Computed values

Ta (Im-3m), (110) surface, 11.6 Å film | PBEsol | average distance from each atom to its closest neighbor: 2.779 Å | separation of the film's two opposite outermost atomic planes: 9.082 Å | minimum interatomic distance: 2.764 Å